Simulation summary

When IrGa3 (space group P42/mnm) is calculated with revPBE, the N(E) within ~0.4 eV of EF is 0.262 states/eV per atom.

When Rh3Pb2Se2 (space group R-3m) is calculated with DFT-PBEsol, the N(E) within ~0.4 eV of EF is 0.485 states/eV per atom.

When substitutional boron on the carbon site (BC) (site 2 of 3) in Ta4NbC5 (space group R-3m) (20% B) is calculated with WC, the N(E) within ~0.4 eV of EF is 0.326 states/eV per atom.

When ZrSe3 (space group P21/m) is calculated with DFT-r2SCAN, the N(E) within ~0.4 eV of EF is 0.035 states/eV per atom.

When a neutral titanium antisite on the tellurium site (TiTe) (next to 3 Ti) in HfTiSe2Te2 (space group P3m1) (24-atom cell) is calculated with PBE+D3(BJ), the N(E) within ~0.4 eV of EF is 0.650 states/eV per atom.

We ran DFT-PBEsol on IrSn2 (space group Fm-3m) and found that its N(E) within ~0.4 eV of EF is 0.446 states/eV per atom.

We ran DFT-PBEsol on PtNi3Al4 (space group C2/m) and found that its N(E) within ~0.4 eV of EF is 0.390 states/eV per atom.

When substitutional bismuth on the molybdenum site (BiMo) (site 3 of 4) in Mo4Se3Te5 (space group Pm) (1 in 8) is calculated with DFT-r2SCAN, the N(E) within ~0.4 eV of EF is 0.398 states/eV per atom.

We ran DFT-PBEsol on substitutional platinum on the nickel site (PtNi) in NiSc (space group P4/mmm) (under +3% of biaxial strain in the (001) plane, 25% Pt) and found that its N(E) within ~0.4 eV of EF is 0.697 states/eV per atom.

We ran DFT-PBE on α-tantalum hemicarbide and found that its N(E) within ~0.4 eV of EF is 0.261 states/eV per atom.

When a neutral vacancy on the silver sublattice (VAg) in AgPdAl2 (space group Fm-3m) (32-atom cell) is calculated with DFT-r2SCAN, the N(E) within ~0.4 eV of EF is 0.205 states/eV per atom.

We ran RPBE on KIn3 (space group Fm-3m) (remark: doubtful) and found that its N(E) within ~0.4 eV of EF is 0.418 states/eV per atom.

When Fe5Co2Ni3 (space group P2/m) is calculated with SCAN, the N(E) within ~0.4 eV of EF is 0.738 states/eV per atom, the spin polarisation in the vicinity of the Fermi level is -62.93 % and the largest local spin magnetic moment μ_spin is 2.819 μ_B.

When HfNbN2 (space group Pmma) is calculated with DFT-PBE, the N(E) within ~0.4 eV of EF is 0.404 states/eV per atom.

We ran DFT-PBE on substitutional oxygen on the nitrogen site (ON) (site 3 of 3) in Ti4NbN5 (space group Immm) (20% O) and found that its N(E) within ~0.4 eV of EF is 0.508 states/eV per atom.

When gallium bismuthide (space group P4/nmm) is calculated with DFT-PBE, the N(E) within ~0.4 eV of EF is 0.374 states/eV per atom.

When substitutional antimony on the silicon site (SbSi) in Ti2SiGe (space group C2/m) (1 in 7) is calculated with DFT-r2SCAN, the N(E) within ~0.4 eV of EF is 0.578 states/eV per atom.

When substitutional zirconium on the tantalum site (ZrTa) in TaSiAs (space group P4/nmm) (25% Zr) is calculated with DFT-PBE, the N(E) within ~0.4 eV of EF is 0.259 states/eV per atom.

We ran PBE+D3 on substitutional cadmium on the aluminum site (CdAl) (site 2 of 2) in GaAl3As4 (space group P-3m1) (1 in 12) and found that its N(E) within ~0.4 eV of EF is 0.338 states/eV per atom.

When a neutral Si-on-C antisite in Si4Ge3C (space group P-43m) (32-atom cell) is calculated with DFT-PBE, the N(E) within ~0.4 eV of EF is 0.058 states/eV per atom.

We ran DFT-PBE on a neutral vacancy on the germanium sublattice (VGe) (site 3 of 3) in Ge3C (space group P-6m2) (32-atom cell) and found that its N(E) within ~0.4 eV of EF is 0.231 states/eV per atom.

We ran r²SCAN+SOC on a neutral niobium antisite on the titanium site (NbTi) (11-fold site) in Ti5Nb (space group P6/mmm) (36-atom cell) and found that its N(E) within ~0.4 eV of EF is 1.145 states/eV per atom.

When a neutral Bi vacancy in Ga2SbBi (space group R3m) (28-atom cell) is calculated with revPBE+D3(BJ), the N(E) within ~0.4 eV of EF is 0.224 states/eV per atom.

We ran rSCAN on a neutral germanium antisite on the silicon site (GeSi) (next to 1 C) in Si2CGe (space group R3m) (28-atom cell) and found that its N(E) within ~0.4 eV of EF is 0.083 states/eV per atom.

We ran r²SCAN+D3(BJ) on TiMoS2Te2 (space group P3m1) and found that its N(E) within ~0.4 eV of EF is 0.350 states/eV per atom.

We ran DFT-PBE on a neutral yttrium antisite on the mercury site (YHg) in Y3Hf3CoHg2 (space group Amm2) (27-atom cell) and found that its N(E) within ~0.4 eV of EF is 1.092 states/eV per atom.

When a neutral N vacancy in Ti4C3N (space group Pm-3m) (32-atom cell) is calculated with DFT-PBE, the N(E) within ~0.4 eV of EF is 0.262 states/eV per atom.

We ran rVV10 on WMoTe4 (space group P21/m) and found that its N(E) within ~0.4 eV of EF is 0.326 states/eV per atom.

When a neutral Se vacancy in HfSeTe (space group P3m1) (27-atom cell) is calculated with r²SCAN+D3(BJ), the N(E) within ~0.4 eV of EF is 0.385 states/eV per atom.

We ran RPBE on Hf2Zr2CN3 (space group R3m) and found that its N(E) within ~0.4 eV of EF is 0.286 states/eV per atom.

We ran DFT-PBE on Ti3B2Si (space group P63/mmc) and found that its N(E) within ~0.4 eV of EF is 0.584 states/eV per atom.

When a 2D sheet of TaNbS4 is calculated with DFT-PBEsol (remark: doubtful), the N(E) within ~0.4 eV of EF is 0.617 states/eV per atom.